DFT results

We ran r2SCAN+rVV10 on Fe(SCN)2 (space group No. 12) and found that its shear modulus is 13 GPa and its tensile modulus is 34 GPa.
When the (111) surface plane of ZrZn2Sn (space group No. 123) is calculated with RPBE (remark: on (111), O next to Zr, H to Zn and Zr), the dissociative adsorption barrier of gas-phase H2O (RPBE) is 0.36 eV, the activation barrier E_a for H2O(ads) dissociation calculated with the RPBE functional is 0.81 eV, the RPBE transition-state energy for H2O dissociation is 0.36 eV and the E_ads(dissociated H2O, adjacent fragments, RPBE) is -0.85 eV.
We ran r2SCAN on Mg2CdWO6 (space group No. 4) and found that its ρ_calc is 6.77 g/cm^3, its energy above the convex hull of competing phases is 51 meV atom⁻¹ and its cohesive energy is 5.34 eV per atom.
When Ni at an interstitial site in ordered Cd0.75Zn0.25Te (space group No. 121) is calculated with the study of a defect (r2SCAN, against HSE06's band edges), the E_form (mid-gap Fermi level, growth conditions favoring the defect) is 1.64 eV and the interstitial E_f at E_F = E_g/2 (elemental chemical potential) is 1.64 eV.
When Sc3CuSi2 (space group No. 62) is calculated with r2SCAN, the magnetic moment is 0.00 Bohr magnetons per atom.
We ran r2SCAN on PtSnTe (space group No. 29) and found that its ρ_calc is 10.46 g/cm^3, its energy above the convex hull of competing phases is -93 meV atom⁻¹ and its cohesive energy is 4.28 eV per atom.
When the (10-11) surface plane of ZrNiAl (space group No. 189) (spin-restricted) is calculated with r2SCAN, the surface energy σ is 2.12 J/m2.
When N substituting for O in beta-Ga2O3 is calculated with the study of a defect in DD-RSH-CAM (with r2SCAN's lattice and size correction), the E_C − E_D (DD-RSH-CAM) is 3.16 eV, the DD-RSH-CAM acceptor transition level of the defect relative to the valence band maximum is 4.32 eV and the min(E_T − E_V, E_C − E_T) for the deepest defect level in DD-RSH-CAM is 2.57 eV.
When ScSbSe3 (space group R3m) is calculated with r2SCAN+D4, the energy barrier for interlayer sliding is 2.09 meV/Å^2 and the sliding energy barrier (higher value if there are two interlayer gaps) is 2.09 meV/Å^2.
When the (101) surface plane of Ba5Ga4Se10 (space group No. 67) is calculated with r2SCAN, the surface energy σ is 0.33 J/m2.
We ran r2SCAN on Hf4C3N (space group No. 139) and found that its incompressibility is 256 GPa.
We ran r2SCAN+rVV10 on the (121) surface plane of Na3AlP2 (space group No. 72) and found that its surface energy σ is 0.53 J/m2.
When Ba24CuMo7O48 (space group No. 1) is calculated with r2SCAN (remark: the magnetic order is undecided), the magnetic moment is 0.01 Bohr magnetons per atom.
When Cu2GaO2(BO3) ludwigite is calculated with r2SCAN, the ρ_calc is 5.57 g/cm^3 and the cohesive energy is 5.02 eV per atom.
We ran r2SCAN on Co4AlSi3 (space group No. 146) and found that its formation energy per atom is -0.48 eV per atom.
We ran r2SCAN on TaPd6Pt (space group I4/mmm) and found that its shear modulus is 82 GPa and its tensile modulus is 218 GPa.
When AgZn2BO4 (space group No. 121) is calculated with the study of doping limits (r2SCAN, against HSE06's band edges), the n-type pinning energy below the CBM is 1.20 eV and the p-type Fermi-level pinning energy above the valence-band maximum is 0.22 eV.
When Ta2GeB (space group No. 194) is calculated with r2SCAN, the ρ_calc is 12.60 g/cm^3, the energy above the convex hull of competing phases is 69 meV atom⁻¹, the cohesive energy is 7.05 eV per atom and the DOS at E_F is 0.43 per eV per atom.
We ran r2SCAN on Cu3NiO6 (space group No. 10) and found that its incompressibility is 201 GPa.
When RbNaO (space group P4/nmm) is calculated with r2SCAN, the incompressibility is 40 GPa.
We ran r2SCAN on a neutral vacancy on the Bi sublattice in Bi2MgO5 (space group No. 61) (Bi-rich limit) and found that its formation energy E_f is 6.51 eV.
We ran r2SCAN on Nb10Si6N (space group P-31m) and found that its magnetic moment is 0.00 Bohr magnetons per atom.
When Cu3Nb2O8 (space group No. 2) is calculated with r2SCAN, the degree of elongation of the equilibrium particle shape is 1.14, the flatness of the Wulff polyhedron is 1.34, the Wulff area fraction of the main facet family is 13 %, the area-weighted mean surface energy from the Wulff construction is 0.88 J/m2, the 5 nm particle formation energy is -1.800 eV per atom and the Wulff crystal sphericity is 0.91.
We ran r2SCAN+rVV10 on AuNb2Se6 (space group No. 12) and found that its formation energy per atom is -0.69 eV per atom.